{"compound": "GeSeS", "space_group": "P21/c", "method": "r²SCAN+D4", "κph,a (300 K, r2SCAN BTE) [W/mK]": 0.76, "κph(300 K) parallel to b from the Peierls–Boltzmann equation at the r²SCAN level [W/mK]": 1.50, "κL along c at room temperature (r2SCAN-BTE) [W/mK]": 3.17, "r2SCAN BTE 4ph share of heat-carrying phonon scattering at room temperature [%]": 16.6, "phonon MFP at 50% of cumulative κL at room temperature from the Boltzmann transport equation with r2SCAN [nm]": 16.1, "directionally averaged lattice thermal conductivity κl at room temperature for a monoisotopic composition (Peierls–Boltzmann equation, r2SCAN) [W/mK]": 1.79}
{"compound": "gallium orthotantalate", "space_group": "Pnc2", "method": "r2SCAN", "κph,a (300 K, r2SCAN BTE) [W/mK]": 7.45, "κph(300 K) parallel to b from the Peierls–Boltzmann equation at the r²SCAN level [W/mK]": 7.58, "κL along c at room temperature (r2SCAN-BTE) [W/mK]": 5.04, "phonon MFP at 50% of cumulative κL at room temperature from the Boltzmann transport equation with r2SCAN [nm]": 39.9, "directionally averaged lattice thermal conductivity κl at room temperature for a monoisotopic composition (Peierls–Boltzmann equation, r2SCAN) [W/mK]": 6.71, "r2SCAN BTE 4ph share of heat-carrying phonon scattering at room temperature [%]": 4.8}
{"compound": "ordered Cd0.8Zn0.2O", "space_group": "R3m", "method": "r2SCAN", "κph,a (300 K, r2SCAN BTE) [W/mK]": 7.21, "κph(300 K) parallel to b from the Peierls–Boltzmann equation at the r²SCAN level [W/mK]": 7.21, "κL along c at room temperature (r2SCAN-BTE) [W/mK]": 4.43, "phonon MFP at 50% of cumulative κL at room temperature from the Boltzmann transport equation with r2SCAN [nm]": 18.0, "directionally averaged lattice thermal conductivity κl at room temperature for a monoisotopic composition (Peierls–Boltzmann equation, r2SCAN) [W/mK]": 6.41, "r2SCAN BTE 4ph share of heat-carrying phonon scattering at room temperature [%]": 21.8}
{"compound": "ordered GaTe0.25Se0.75", "space_group": "P63mc", "method": "r²SCAN+rVV10", "κph,a (300 K, r2SCAN BTE) [W/mK]": 18.13, "κph(300 K) parallel to b from the Peierls–Boltzmann equation at the r²SCAN level [W/mK]": 18.13, "κL along c at room temperature (r2SCAN-BTE) [W/mK]": 0.82, "phonon MFP at 50% of cumulative κL at room temperature from the Boltzmann transport equation with r2SCAN [nm]": 109.9, "directionally averaged lattice thermal conductivity κl at room temperature for a monoisotopic composition (Peierls–Boltzmann equation, r2SCAN) [W/mK]": 12.94, "r2SCAN BTE 4ph share of heat-carrying phonon scattering at room temperature [%]": 8.1}
{"compound": "ordered CuInTe1.5S0.5", "space_group": "C2", "method": "r²SCAN+rVV10", "κph,a (300 K, r2SCAN BTE) [W/mK]": 5.81, "κph(300 K) parallel to b from the Peierls–Boltzmann equation at the r²SCAN level [W/mK]": 5.40, "κL along c at room temperature (r2SCAN-BTE) [W/mK]": 5.65, "phonon MFP at 50% of cumulative κL at room temperature from the Boltzmann transport equation with r2SCAN [nm]": 121.5, "directionally averaged lattice thermal conductivity κl at room temperature for a monoisotopic composition (Peierls–Boltzmann equation, r2SCAN) [W/mK]": 5.67, "r2SCAN BTE 4ph share of heat-carrying phonon scattering at room temperature [%]": 15.5}
{"compound": "InO", "space_group": "I4/mmm", "method": "r2SCAN", "κph,a (300 K, r2SCAN BTE) [W/mK]": 25.16, "κph(300 K) parallel to b from the Peierls–Boltzmann equation at the r²SCAN level [W/mK]": 25.16, "κL along c at room temperature (r2SCAN-BTE) [W/mK]": 20.37, "phonon MFP at 50% of cumulative κL at room temperature from the Boltzmann transport equation with r2SCAN [nm]": 122.0, "directionally averaged lattice thermal conductivity κl at room temperature for a monoisotopic composition (Peierls–Boltzmann equation, r2SCAN) [W/mK]": 23.59, "r2SCAN BTE 4ph share of heat-carrying phonon scattering at room temperature [%]": 6.1}
{"compound": "Ba3Ca2Si2N6", "space_group": "C2/c", "method": "r2SCAN", "κph,a (300 K, r2SCAN BTE) [W/mK]": 2.87, "κph(300 K) parallel to b from the Peierls–Boltzmann equation at the r²SCAN level [W/mK]": 2.49, "κL along c at room temperature (r2SCAN-BTE) [W/mK]": 2.47, "phonon MFP at 50% of cumulative κL at room temperature from the Boltzmann transport equation with r2SCAN [nm]": 30.0, "directionally averaged lattice thermal conductivity κl at room temperature for a monoisotopic composition (Peierls–Boltzmann equation, r2SCAN) [W/mK]": 2.61, "r2SCAN BTE 4ph share of heat-carrying phonon scattering at room temperature [%]": 7.0}
{"compound": "stannite-type CuGaSe4Zn2", "method": "r2SCAN", "κph,a (300 K, r2SCAN BTE) [W/mK]": 9.19, "κph(300 K) parallel to b from the Peierls–Boltzmann equation at the r²SCAN level [W/mK]": 9.19, "κL along c at room temperature (r2SCAN-BTE) [W/mK]": 9.86, "phonon MFP at 50% of cumulative κL at room temperature from the Boltzmann transport equation with r2SCAN [nm]": 141.4, "directionally averaged lattice thermal conductivity κl at room temperature for a monoisotopic composition (Peierls–Boltzmann equation, r2SCAN) [W/mK]": 9.58, "r2SCAN BTE 4ph share of heat-carrying phonon scattering at room temperature [%]": 13.1}
{"compound": "ordered Cd0.5Zn0.5Se0.5S0.5", "space_group": "R3m", "method": "r²SCAN+rVV10", "κph,a (300 K, r2SCAN BTE) [W/mK]": 5.03, "κph(300 K) parallel to b from the Peierls–Boltzmann equation at the r²SCAN level [W/mK]": 5.03, "κL along c at room temperature (r2SCAN-BTE) [W/mK]": 5.45, "phonon MFP at 50% of cumulative κL at room temperature from the Boltzmann transport equation with r2SCAN [nm]": 78.0, "directionally averaged lattice thermal conductivity κl at room temperature for a monoisotopic composition (Peierls–Boltzmann equation, r2SCAN) [W/mK]": 5.27, "r2SCAN BTE 4ph share of heat-carrying phonon scattering at room temperature [%]": 24.2}
{"compound": "yttrium trifluoride", "space_group": "P-3c1", "method": "r2SCAN", "κph,a (300 K, r2SCAN BTE) [W/mK]": 2.03, "κph(300 K) parallel to b from the Peierls–Boltzmann equation at the r²SCAN level [W/mK]": 2.03, "κL along c at room temperature (r2SCAN-BTE) [W/mK]": 2.03, "phonon MFP at 50% of cumulative κL at room temperature from the Boltzmann transport equation with r2SCAN [nm]": 6.3, "directionally averaged lattice thermal conductivity κl at room temperature for a monoisotopic composition (Peierls–Boltzmann equation, r2SCAN) [W/mK]": 2.03, "r2SCAN BTE 4ph share of heat-carrying phonon scattering at room temperature [%]": 13.1}
{"compound": "CsPd2O3", "space_group": "R-3m", "method": "r2SCAN", "κph,a (300 K, r2SCAN BTE) [W/mK]": 8.68, "κph(300 K) parallel to b from the Peierls–Boltzmann equation at the r²SCAN level [W/mK]": 8.68, "κL along c at room temperature (r2SCAN-BTE) [W/mK]": 1.88, "phonon MFP at 50% of cumulative κL at room temperature from the Boltzmann transport equation with r2SCAN [nm]": 17.5, "directionally averaged lattice thermal conductivity κl at room temperature for a monoisotopic composition (Peierls–Boltzmann equation, r2SCAN) [W/mK]": 6.98, "r2SCAN BTE 4ph share of heat-carrying phonon scattering at room temperature [%]": 6.8}
{"compound": "Zr3N4", "space_group": "Pnma", "method": "r2SCAN", "κph,a (300 K, r2SCAN BTE) [W/mK]": 3.04, "κph(300 K) parallel to b from the Peierls–Boltzmann equation at the r²SCAN level [W/mK]": 8.07, "κL along c at room temperature (r2SCAN-BTE) [W/mK]": 4.03, "phonon MFP at 50% of cumulative κL at room temperature from the Boltzmann transport equation with r2SCAN [nm]": 11.7, "directionally averaged lattice thermal conductivity κl at room temperature for a monoisotopic composition (Peierls–Boltzmann equation, r2SCAN) [W/mK]": 5.13, "r2SCAN BTE 4ph share of heat-carrying phonon scattering at room temperature [%]": 7.3}